- tungsten carbide WC (P-6m2), WC prototype, relaxed (0001)[1-100] shear at constant hydrostatic pressure P = −2 GPa, stress and strain referenced to the unsheared state at that pressure: r²SCAN enthalpy per atom relative to the unsheared state at a shear strain of 15.5% 215.9 meV atom⁻¹, enthalpy per atom relative to the unsheared state at a shear strain of 17.5% 260.4 meV atom⁻¹, enthalpy per atom relative to the unsheared state at a shear strain of 21% 332.3 meV atom⁻¹
- InAs (F-43m), under a constant hydrostatic pressure of 4 GPa, in tension along [111], other stresses relaxed, stress and strain counted from the hydrostatic state: r²SCAN deformation enthalpy at 1% elongation 0.8 meV atom⁻¹, deformation enthalpy at 2.5% elongation 5.3 meV atom⁻¹, deformation enthalpy at 5% elongation 21.0 meV atom⁻¹, deformation enthalpy at 7.5% elongation 46.9 meV atom⁻¹, deformation enthalpy at 10% elongation 82.1 meV atom⁻¹, deformation enthalpy at 12.5% elongation 125.6 meV atom⁻¹
- Ru (Fm-3m), under a constant hydrostatic pressure of 4 GPa, in tension along [100], other stresses relaxed, stress and strain counted from the hydrostatic state: r²SCAN (remark: past the first instability in r2SCAN) deformation enthalpy at 7.5% elongation 77.4 meV atom⁻¹, deformation enthalpy at 10% elongation 135.2 meV atom⁻¹, deformation enthalpy at 12.5% elongation 206.0 meV atom⁻¹, deformation enthalpy at 15% elongation 287.8 meV atom⁻¹, deformation enthalpy at 17.5% elongation 377.6 meV atom⁻¹, deformation enthalpy at 20% elongation 472.6 meV atom⁻¹
- gallium antimonide GaSb (F-43m), [111] tensile test at a constant confining pressure of 4 GPa, other stresses relaxed, stress and strain measured from the hydrostatically compressed state: r²SCAN deformation enthalpy at 15% elongation 186.9 meV atom⁻¹, deformation enthalpy at 17.5% elongation 242.5 meV atom⁻¹, deformation enthalpy at 20% elongation 300.0 meV atom⁻¹, deformation enthalpy at 22.5% elongation 358.0 meV atom⁻¹, deformation enthalpy at 25% elongation 415.0 meV atom⁻¹
- Nb-Al compound NbAl3 (I4/mmm), D022 structure, uniaxial tension along [001] at a constant hydrostatic tension of 2 GPa, all other stress components relaxed, stress and strain measured from the hydrostatic state: r²SCAN (remark: past the first instability in r2SCAN) deformation enthalpy at 17.5% elongation 299.9 meV atom⁻¹, deformation enthalpy at 20% elongation 371.3 meV atom⁻¹, deformation enthalpy at 22.5% elongation 444.6 meV atom⁻¹, deformation enthalpy at 25% elongation 518.6 meV atom⁻¹, deformation enthalpy at 27.5% elongation 591.9 meV atom⁻¹, deformation enthalpy at 30% elongation 663.7 meV atom⁻¹
- ZrN (Fm-3m), under a constant hydrostatic tension of 2 GPa, in tension along [111], other stresses relaxed, stress and strain counted from the hydrostatic state: r²SCAN (remark: past the first instability in r2SCAN) deformation enthalpy at 20% elongation 448.0 meV atom⁻¹, deformation enthalpy at 22.5% elongation 558.9 meV atom⁻¹, deformation enthalpy at 25% elongation 679.4 meV atom⁻¹, deformation enthalpy at 27.5% elongation 808.7 meV atom⁻¹, deformation enthalpy at 30% elongation 945.6 meV atom⁻¹, deformation enthalpy at 32.5% elongation 1089.3 meV atom⁻¹